DFT results

1. alpha-quartz germanium(IV) oxide, Al-for-Ge substitution paired with a Si-for-Ge substitution (Al_Ge–Si_Ge), charge 0, spin 1/2, about C1 symmetry, nucleus: Al with 4 O at 1.70 to 1.87 Å, part of the defect, 1.87 Å from the atom with the most spin: HSE06 (remark: HSE06, which gave the structure, may spread the hole too far; the isotropic part lacks core polarization) isotropic hyperfine parameter a for ²⁷Al -23.6 MHz, ²⁷Al anisotropic hyperfine constant b (A∥ = a + 2b) 0.92 MHz
2. aluminium nitride (AlN), C-for-N substitution paired with an O-for-N substitution (C_N–O_N), charge -1, spin 1/2, about Cs symmetry, nucleus: Al with 4 N at 1.86 to 1.91 Å, 3.11 Å from the atom with the most spin, mean of 2 alike: PBEsol on HSE06 geometries (remark: this charge is never the stable one; the isotropic part lacks core polarization) isotropic hyperfine parameter a for ²⁷Al 31.2 MHz, ²⁷Al anisotropic hyperfine constant b (A∥ = a + 2b) 1.28 MHz
3. θ-aluminum(III) oxide, N-for-O substitution paired with an Al monovacancy (N_O–V_Al), charge 0, spin 1, on the Al site with 4 O at a mean 1.77 Å and the O site with 3 Al at a mean 1.83 Å, about Cs symmetry, nucleus: Al with 4 O at 1.76 to 1.84 Å and 1 N at 2.30 Å, 2.3 Å from the atom with the most spin, mean of 2 alike: DD-PBE0 on HSE06 geometries (remark: the isotropic part lacks core polarization) isotropic hyperfine parameter a for ²⁷Al -4.74 MHz, ²⁷Al anisotropic hyperfine constant b (A∥ = a + 2b) 1.78 MHz
4. hexagonal lanthanum sesquioxide (P-3m1), Al-for-La substitution paired with a Zr-for-La substitution (Al_La–Zr_La), charge 0, spin 1/2, about Cs symmetry, nucleus: Al with 4 O at 1.78 to 1.84 Å, 1 Zr at 3.12 Å and 2 La at 3.23 Å, part of the defect, 3.12 Å from the atom with the most spin: r²SCAN on HSE06 geometries (remark: this charge is never the stable one; the isotropic part lacks core polarization) isotropic hyperfine parameter a for ²⁷Al 42.1 MHz, ²⁷Al anisotropic hyperfine constant b (A∥ = a + 2b) 0.61 MHz
5. monoclinic gallium sesquioxide, Al-for-Ga substitution paired with a Fe-for-Ga substitution (Al_Ga–Fe_Ga), charge 0, spin 5/2, on the Ga site with 6 O at a mean 2.00 Å and the Ga site with 6 O at a mean 2.00 Å, about C1 symmetry, nucleus: Al with 6 O at 1.89 to 2.00 Å, part of the defect, 3.03 Å from the atom with the most spin: PBEsol on HSE06 geometries (remark: the isotropic part lacks core polarization) isotropic hyperfine parameter a for ²⁷Al 1.90 MHz, ²⁷Al anisotropic hyperfine constant b (A∥ = a + 2b) 0.73 MHz
6. hafnium(IV) oxide (HfO2) (Pca21), Al-for-Hf substitution paired with a F-for-O substitution (Al_Hf–F_O), charge +1, spin 1/2, on the O site with 3 Hf at a mean 2.10 Å, about C1 symmetry, nucleus: Al with 5 O at 1.88 to 1.98 Å, part of the defect, 1.89 Å from the atom with the most spin: HSE06 (remark: a lower, rearranged state exists; the electron may be partly the host's own; the isotropic part lacks core polarization) isotropic hyperfine parameter a for ²⁷Al -34.4 MHz, ²⁷Al anisotropic hyperfine constant b (A∥ = a + 2b) 0.75 MHz
7. h-boron nitride, Al-for-B substitution paired with a Be-for-B substitution (Al_B–Be_B), at the measured lattice, charge 0, spin 1/2, about C1 symmetry, nucleus: Al with 4 N at 1.75 to 2.03 Å, part of the defect, 1.79 Å from the atom with the most spin: HSE06 (remark: the isotropic part lacks core polarization) isotropic hyperfine parameter a for ²⁷Al -35.3 MHz, ²⁷Al anisotropic hyperfine constant b (A∥ = a + 2b) 4.88 MHz